| crystal | space group | system | theory | E_surf [J/m2] |
|---|---|---|---|---|
| TaAs₂(101̄) slab | C2/m, #12 | terminated by As over As and Ta | r²SCAN | 1.13 |
| Co₃Ga₂Al(110) slab | P4/mmm, #123 | terminated by Co₃Ga₂Al over Co₃Ga₂Al | r²SCAN | 1.81 |
| ScSn₂(103) slab | I4₁/amd, #141 | terminated by Sn over Sn, Sn and Sc | r²SCAN | 0.93 |
| Zr₄Cr₄Si₇(110) slab | I4/mmm, #139 | terminated by 0.5 Si (out of 3 Si) over a half layer of Cr, 2.5 Si (out of 3 Si) and 2 Si | r²SCAN | 1.89 |